First-principles data

r2SCAN predicts that tetragonal HfNb3N2 (P4mm) (on the lattice of HfW3N2) has a B_0 of 313 GPa.